We ran r2SCAN on Mn<sub>Co</sub> in cubic cobalt silicide (CoSi) (P2<sub>1</sub>3) (remark: it's magnetic in only some functionals) and found that its relaxation volume V<sub>rel</sub> calculated with a supercell of 216 lattice sites is 2.3 Å^3, its separation between the defect atom and its nearest Si neighbour is 2.27 Å, its Bader charge of the Mn defect atom is -0.09 e and its m<sub>loc</sub>(Mn defect), sign relative to the total moment of the cell is 0.77 μ_B. When the (O<sub>i</sub>–Al<sub>Si</sub>) defect complex in diamond cubic Si (most favourable atomic arrangement for each defect charge) is calculated with HSE06, the relaxation volume in charge state -1 with the Fermi level at the valence band maximum is 16.3 Å^3, the relaxation volume ΔV<sub>rel</sub> of the -1 charge state, Fermi energy at the conduction band edge is 19.2 Å^3, the (dE_f/dε_∥)_min over orientations, (001) biaxial strain, tension positive, q = -1, E<sub>F</sub> = E<sub>VBM</sub> is -126 meV/%, the biaxial strain coefficient of the defect formation energy ((001) plane, tensile positive), highest value over all orientations, charge state -1, Fermi energy at the valence-band edge is -125 meV/%, the strain sensitivity of the defect formation energy under [110] uniaxial tensile stress, signed minimum over orientations (q = -1, Fermi level at VBM) is -103 meV/% and the formation energy change per unit tensile strain under [110] uniaxial stress, highest value over orientations, q = -1, E<sub>F</sub> at the valence band maximum is -15 meV/%. When Ca<sub>Zr</sub> in monoclinic ZrO<sub>2</sub> (most favourable atomic arrangement for each defect charge) is calculated with r2SCAN (remark: not checked against measurements), the relaxation volume in charge state -2 with the Fermi level at the valence band maximum is 9.1 Å^3, the relaxation volume ΔV<sub>rel</sub> of the -2 charge state, Fermi energy at the conduction band edge is 8.8 Å^3, the linear strain dependence of the formation energy under in-plane biaxial tension on (001), defect charge -2, Fermi level pinned at the valence band edge is -197 meV/% and the dE_f/dε (uniaxial stress ∥ [100], tensile ε > 0, q = -2, E<sub>F</sub> = E<sub>VBM</sub>) is -117 meV/%. We ran r2SCAN on Ru<sub>i</sub> in orthorhombic ruthenium silicide (Ru<sub>2</sub>Si) (Pnma) (Ru-Ru dumbbell on the Ru site, approximately along ⟨010⟩) and found that its relaxation volume V<sub>rel</sub> calculated with a supercell of 96 lattice sites is 21.5 Å^3 and its Bader charge on the interstitial Ru atom is -0.64 e. We ran r2SCAN (VASP) on Se_Si at the (4,4) quadruple Shockley stacking fault (4SSF) on (0001) in hexagonal SiC (P6<sub>3</sub>mc) (4H polytype, Zhdanov notation read towards the Si face, charge state 0) and found that its relaxation volume far from the fault is 8.8 Å^3. We ran DD-r2SCAN on the (F<sub>N</sub>–Al<sub>Ga</sub>) defect complex in wurtzite GaN (P6<sub>3</sub>mc) (most favourable atomic arrangement for each defect charge) (remark: not checked against measurements) and found that its relaxation volume ΔV<sub>rel</sub> of the 0 charge state is 3.6 Å^3, its dE_f/dε for biaxial strain in the (001) plane, tension positive, q = 0 is 28 meV/%, its minimum ∂E<sub>form</sub>/∂ε over orientations, uniaxial tension along [100] with lateral relaxation, charge state 0 is -39 meV/% and its maximum ∂E<sub>form</sub>/∂ε over orientations, uniaxial tension along [100] with lateral relaxation, charge state 0 is 93 meV/%. When Li<sub>Al</sub> in w-AlN (most favourable atomic arrangement for each defect charge) is calculated with DD-r2SCAN (remark: not checked against measurements), the relaxation volume in charge state -1 with the Fermi level at the valence band maximum is 3.7 Å^3, the relaxation volume ΔV<sub>rel</sub> of the -1 charge state, Fermi energy at the conduction band edge is -3.3 Å^3, the linear strain dependence of the formation energy under in-plane biaxial tension on (001), defect charge -1, Fermi level pinned at the valence band edge is -239 meV/% and the dE_f/dε (uniaxial stress ∥ [100], tensile ε > 0, q = -1, E<sub>F</sub> = E<sub>VBM</sub>) is -85 meV/%. We ran r2SCAN on H<sub>i</sub> in orthorhombic titanium silicide (TiSi<sub>2</sub>) (Fddd) (cell axes in order of increasing length a, b, c) and found that its relaxation volume V<sub>rel</sub> calculated with a supercell of 192 lattice sites is 2.3 Å^3, its separation between the defect atom and its nearest Si neighbour is 1.79 Å and its Bader charge of the H defect atom is -0.68 e.